Simulation summary

OFR2 run on W₆AgSe₈ (space group R3̄, #148) finished: density of electronic states g(E) within roughly 0.4 eV on either side of the Fermi level = 0.553 states/eV per atom